formula; space group; system; method; volume [Å³ per atom]
YCu2BiO2Se2; Cmm2, No. 35; at p = 15 GPa; MACE-MPA-0 (machine-learned potential); 15.1
LiF2H; R-3m, No. 166; under biaxial strain of +3% in the (11-20) plane; rSCAN; 8.5
CdZnGeSe4; I-4, No. 82; under biaxial strain of -3% in the (001) plane; GGA-PBEsol; 24.1
magnesium hafnium bismuth oxide Mg2HfBiO6; R3, No. 146; under biaxial strain of +1.2% in the (0001) plane; r²SCAN; 12.1